Formula & Case & Method & Lowest-energy spin multiplicity \\
\hline
gaseous GaMeI⁺ & cation of: iodo(methyl)gallium & ωB97M-V//ωB97X-D3(BJ) & 1 \\